Simulation summary

La₂Si₂O₇ glass, reaction Si-O + NH3 → Si-NH2 + H-O of one molecule with one Si-O bond, at one 1.61 Å bond picked as typical, with the attacked Si bonded to 4 O, and the leaving O to 1 Si and 2 La at angles of 95° and 139° to the bond, in the product by r2SCAN+rVV10 (remark: a learned potential made the glass; other bonds change too; the attacked bond doesn't fully break) => Bader charge on Si at the site of attack 3.20 e, Bader charge of the leaving oxygen -1.44 e, QTAIM charge of the molecule's N atom -1.56 e, transferred-H Bader charge 0.63 e